{"compound": "Li3AlN2", "space_group": "Ibam", "method": "r2SCAN", "shear modulus [GPa]": 75, "Young's modulus [GPa]": 178}
{"compound": "hexagonal Co2BeB3 (cobalt beryllium boride)", "space_group": "No. 191", "method": "r2SCAN", "energy of formation [eV per atom]": -0.20}
{"compound": "orthorhombic NiSbO4", "space_group": "No. 65", "method": "r2SCAN", "largest atomic moment [μB]": 1.00, "magnetisation [T]": 0.19, "size of the spin polarisation at Fermi level [%]": 100, "lead of parallel spins over the best other order [meV per magnetic atom]": 13}
{"compound": "monoclinic AgHgBr3 (silver mercury bromide)", "space_group": "No. 8", "method": "r2SCAN+rVV10", "theoretical least direct gap [eV]": 1.60}
{"compound": "orthorhombic BaPbBiSb (barium lead bismuth antimonide)", "space_group": "No. 47", "method": "optB86b-vdW", "net moment [μB per atom]": 0.00}
{"compound": "cubic ZrPtC (zirconium platinum carbide)", "space_group": "No. 216", "method": "r2SCAN", "volume [Å³ per atom]": 14.5}
{"compound": "trigonal LaGaI (lanthanum gallium iodide)", "space_group": "No. 164", "method": "r2SCAN+rVV10", "density [g/cm³]": 5.76, "energy above competing phases [meV/atom]": -49, "cohesive energy [eV/atom]": 4.21, "states at Fermi level [per eV per atom]": 0.14}
{"compound": "Li2WO4(IV)", "method": "r2SCAN+rVV10", "bulk modulus [GPa]": 85}
{"compound": "rock-salt LaBi", "method": "derived from r2SCAN and from the RPA on formation and cohesion (on PBEsol's orbitals)", "excess of the RPA's formation energy over the functional's [eV per atom]": 0.15}
{"compound": "LiMnAs", "space_group": "P4/nmm", "method": "HSE06", "theoretical band gap [eV]": 1.37}
{"compound": "VNiSb", "space_group": "F-43m", "method": "r2SCAN", "theoretical band gap [eV]": 0.00}
{"compound": "rhombohedral Zn2P2Se6", "space_group": "No. 148", "system": "gap: HSE06, wavelength: 589, thickness: 500", "method": "an independent-particle absorption spectrum (r2SCAN+rVV10, shifted to HSE06's gap)", "theoretical height of the onset of absorption above the band gap [eV]": 0.51, "spread of the onset of absorption between polarisations [eV]": 0.41, "absorption coefficient at 589 nm [per μm]": 0.00, "limiting solar efficiency of a film 500 nm thick [%]": 7.2, "refractive index at 589 nm": 3.06, "birefringence at 589 nm": 0.627}
{"compound": "orthorhombic FeCo3P4 (iron cobalt phosphide)", "space_group": "No. 26", "method": "r2SCAN", "volume [Å³ per atom]": 11.2}
{"compound": "GeVO3", "space_group": "R3c", "method": "r2SCAN+U", "remark": "the magnetic order is undecided", "largest atomic moment [μB]": 2.18, "magnetisation [T]": 0.68, "size of the spin polarisation at Fermi level [%]": 88, "lead of parallel spins over the best other order [meV per magnetic atom]": 2.5}
{"compound": "cubic TiMn3Co4 intermetallic", "space_group": "No. 229", "method": "r2SCAN", "theoretical band gap [eV]": 0.00}
{"compound": "triclinic Ba2H4P2O6(HPO4)", "space_group": "No. 1", "method": "r2SCAN", "energy of formation [eV per atom]": -2.12}
{"compound": "tetragonal CdMnO2 (cadmium manganese oxide)", "space_group": "No. 122", "method": "r2SCAN+U", "volume [Å³ per atom]": 14.7}
{"compound": "monoclinic Rb2Cu3AlF12 (rubidium copper aluminum fluoride)", "space_group": "No. 5", "method": "r2SCAN", "theoretical least direct gap [eV]": 0.11}
{"compound": "hexagonal CePtSi (cerium platinum silicide)", "space_group": "No. 187", "method": "PBE", "net moment [μB per atom]": 0.00}
{"compound": "CaBeF4", "space_group": "P6422", "method": "PBE", "theoretical least direct gap [eV]": 7.29}
{"compound": "MgIn2Se4", "space_group": "I-4", "method": "HSE06", "theoretical band gap [eV]": 2.30}
{"compound": "rhombohedral CoThBr6 (cobalt thorium bromide)", "space_group": "No. 146", "method": "r2SCAN+U", "volume [Å³ per atom]": 34.3}
{"compound": "monoclinic Sr4SiI3Br", "space_group": "No. 12", "method": "r2SCAN", "energy of formation [eV per atom]": -1.53}
{"compound": "monoclinic AlTiTaO6 (aluminum titanium tantalum oxide)", "space_group": "No. 3", "method": "r2SCAN", "energy of formation [eV per atom]": -3.20}
{"compound": "NaPtAs", "space_group": "Pnma", "method": "r2SCAN", "volume [Å³ per atom]": 18.3}
{"compound": "AsF3", "space_group": "P31c", "method": "r2SCAN+D4", "volume [Å³ per atom]": 17.7}
{"compound": "tetragonal CeMg2Si2 (cerium magnesium silicide)", "space_group": "No. 123", "method": "r2SCAN", "largest atomic moment [μB]": 0.92, "magnetisation [T]": 0.00, "size of the spin polarisation at Fermi level [%]": 0.0}
{"compound": "rhombohedral La2AsTe", "space_group": "No. 166", "method": "PBE", "energy of formation [eV per atom]": -1.64}
{"compound": "tetragonal NaBaFe2O6 (sodium barium iron oxide)", "space_group": "No. 123", "system": "compare: mixture", "method": "PBE against the same mixture", "energy in PBE above the mixture of its competing phases [meV per atom]": 149}
{"compound": "tetragonal CsLu2O3(OH)", "space_group": "No. 107", "method": "r2SCAN+rVV10", "volume [Å³ per atom]": 17.2}
{"compound": "KCN", "space_group": "Cmc21", "method": "r2SCAN", "density [g/cm³]": 2.20, "energy above competing phases [meV/atom]": 646, "cohesive energy [eV/atom]": 4.27, "states at Fermi level [per eV per atom]": 0.17, "measured": "KCN (Fm-3m): density 1520 kg/m³ (289 K)"}
{"compound": "monoclinic Na3Fe(PO4)2", "space_group": "No. 12", "method": "r2SCAN", "density [g/cm³]": 3.31, "cohesive energy [eV/atom]": 4.98}